PBEsol on HSE06 geometries predicts that a F–Nb defect pair (Fᵢ–Nb_Hf) in monoclinic HfO₂ [P2₁/c, monoclinic] (charge +1, spin 1/2, about C1 symmetry, nucleus: Hf with 7 O at 2.04 to 2.24 Å, 4.23 Å from the atom with the most spin) (remark: the isotropic part lacks core polarization) has a Hf-177 isotropic HFCC of 9.92 MHz and an axial part (A∥ − A_iso)/2 of the ¹⁷⁷Hf hyperfine tensor of 2.98 MHz.